2:2:1 amorphous In-Ga-Zn oxide (In:Ga:Zn atomic ratio) / r2SCAN (remark: a learned potential made the glass) / share of linked metal-oxygen polyhedra that share a corner 80 % / share of linked metal-oxygen polyhedra that share an edge 19 % / share of linked metal-oxygen polyhedra that share a face 0 %
vapor-phase elimination of atomic I from AlBr2I to give AlBr2 / r2SCAN-D4//ωB97X-D3(BJ) (remark: not checked against measurements) / bond dissociation energy at 0 K 3.31 eV
a-InGaZnO4 at a low density of 5.24 g/cm³, H atom (of a hydroxyl; nearest O at 0.966 and 2.44 Å; its O has Ga at 1.89 Å (which has 4 O), Zn at 1.97 Å (4 O)) at an O vacancy holding two H (charge +2; as one H on metal and a hydroxyl; the missing O was bonded to 2 Ga and 1 Zn; nearest metals Ga at 1.7 Å, Ga at 1.9 Å, In at 4.0 Å, Ga at 4.0 Å and Zn at 4.2 Å) / HSE06 on r2SCAN geometries (remark: such values missed their lab check, which had only other elements; a learned potential made the glass) / quadrupole coupling C_Q of ²H 0.297 MHz / field-gradient asymmetry η 0.08
hydroxylated m-ZrO2(-111) at a bridging OH coverage of 4.5 nm⁻², O atom (in C2H3O2; bonded to C, and to Zr of the surface) of reacted acetic acid (split into C2H3O2 (on Zr) and H (on O)), coverage 0.75 per nm² / HSE06 ΔSCF on r2SCAN+rVV10 geometries (remark: its lab check passed, but had no case like this; other products may be lower) / core-level O 1s binding energy (from the vacuum level of the adsorbate-free surface, calibrated to one measured line) 536.39 eV / core-level O 1s binding-energy shift (relative to the substrate's own line) 1.76 eV
SrTiO3 in the perovskite structure with 1 La and 1 Al substituting for Sr and Ti, respectively, per 4 f.u., lowest arrangement found, (001) film at +2% biaxial strain, space group P1, pseudocubic axes a ≤ b, single domain at 0 K and fixed strain / LDA (remark: the same calculation in r2SCAN+rVV10 missed its lab check; functionals disagree on how polar it is; for one orientation of the dopants; the cell is polar, so this may be a frozen ferroelectric's response; its symmetry isn't settled; omits the quantum motion that keeps real SrTiO3 non-polar) / mean static permittivity 302 / static permittivity normal to the film 49.7 / static permittivity along a 207 / static permittivity along b 650 / static permittivity along c 49.6
HF adsorbed on the clean NiO(100) surface, coverage 0.73 per nm², reacted: split into F (on Ni) and H (on O), 1 F-H bond opened / RPBE-D3//r2SCAN+rVV10 (remark: not checked against measurements; no Hubbard U; other products may be lower) / reactive adsorption energy from the gas (negative if exothermic) -0.49 eV
reaction CHNH* → CH* + NH* on Si/Ti-terminated C54-TiSi2(131) (axes a < b < c) / rev-vdW-DF2 (remark: this method missed its lab check) / activation barrier from the adsorbed reactant 1.16 eV
Ce:HfO2 in the antipolar Pbca phase, 6.25 cation% Ce, clamped to the polar phase's (111) plane at +2% biaxial strain, in its own lowest orientation, one quasi-random Hf30Ce2O64 cell / HSE06 on r2SCAN+rVV10 geometries (remark: not checked against measurements) / energy relative to the polar Pca21 film -2.7 meV per formula unit
initially bare Si(100), with buckled dimers (p(2×2)), then modified (added F: 1.7 per nm²), recoil ejection of SiF from the surface, kick along the outward normal to the group SiF as a whole, which has 3 Si-Si bonds to the surface and whose Si lies 1.51 Å below the highest atom, 1.18 nm² cell at 0 K, one trajectory after a recoil of 8.285 eV / r2SCAN molecular dynamics / force pulling the SiF back (at 99.76 fs) 0.52 eV/Å / force pulling the SiF back (at 122.62 fs) 0.24 eV/Å
Si4O5N2 on Si(001), O atom (bonded to 2 Si at 1.63 to 1.65 Å with an angle of 121°; 5.3 Å from the defect's centre; 1.9 Å into the Si from the interface) at interstitial H (charge -1; 0.7 Å into the Si from the interface) in a stack / PBEsol ΔSCF on HSE06 geometries (remark: atoms' shifts narrowly missed their lab check; one small model of the interface) / core-level O 1s binding-energy shift (relative to the same atom without the defect) -0.19 eV / initial-state part of the O 1s shift (relative to the same atom without the defect) -0.19 eV / final-state (screening) part of the O 1s shift (relative to the same atom without the defect) 0.00 eV
the gas-phase dissociation CH2FI⁺ → CH2F⁺ + I / ωB97M-V//ωB97X-D3(BJ) (remark: not checked against measurements) / dissociation energy at 0 K 1.50 eV
an isolated pair of neutral V and Hf atoms, lowest electronic state found, spin-unrestricted / scalar-relativistic r2SCAN / net number of unpaired spins (0.7 Å apart) 1 / net number of unpaired spins (0.8 Å apart) 1 / net number of unpaired spins (0.9 Å apart) 1 / net number of unpaired spins (1 Å apart) 1 / net number of unpaired spins (1.1 Å apart) 1 / net number of unpaired spins (1.2 Å apart) 1
pristine NiAl(110), surface Al atom (bonded to 6 Ni and 4 Al, and to O of the adsorbate; 0.1 Å above the adsorbate-free surface's top heavy atom) beside intact adsorbed H2O2, coverage 1.08 per nm² / PBEsol ΔSCF on r2SCAN+rVV10 geometries (remark: its lab check passed, but had no case like this; its calibration, in a metal, may not carry over; at best metastable, as a reacted form is lower) / core-level Al 2p3/2 binding energy (from the Fermi level, calibrated to one measured line) 72.77 eV
CH2CCH adsorbed on Si-terminated MnP-type RhSi(011) (axes b < a < c) / optB88-vdW//rev-vdW-DF2 (remark: the same calculation in rev-vdW-DF2 missed its lab check) / formation energy (against CH4(g) and H2(g)) 3.59 eV
the reaction SiBrCl2* → SiCl2* + Br* on Si-terminated NbSi2(10-12) / r2SCAN+rVV10//rev-vdW-DF2 (remark: the same calculation in rev-vdW-DF2 missed its lab check) / activation barrier from the adsorbed reactant 0.17 eV
Ir(111) surface under thermal ALD of Ir with IrCl(CO)3, O3 and H2 supplied in turn, doses: 10 Pa for 2 s then 100 Pa for 10 s then 100 Pa for 10 s, with 5 s purges / a mean-field microkinetic model on optB88-vdW//rev-vdW-DF2 (worse than guessing on published processes) (remark: this model missed its lab check; the model has no sink for the precursor's carbon, so any that stays limits growth; self-limited growth) / net Ir growth per cycle (100 °C) 0.89 atoms/nm² / net Ir growth per cycle (200 °C) 10 atoms/nm²